Computed values

At the PBEsol on r²SCAN+rVV10 geometries level, a freestanding ZrO₂ membrane with (001) faces and 2 cation layers, derived from the monoclinic P21/c polymorph (2 H₂O(ads) per side per cell, cell area 27 Å²) (remark: the same calculation in r2SCAN+rVV10 missed its lab check; the bare film is only metastable) shows a ΔE_ads per H₂O vs. the bare slab (exothermic if negative) of -1.560 eV.